DFT results

* tetragonal Ca$_{2}$La$_{2}$Ru (space group P4/mmm), neutral antisite calcium on the lanthanum sublattice, 30-atom cell: GGA-PBEsol DOS within ~0.4 eV of E$_{F}$ 0.932 states/eV per atom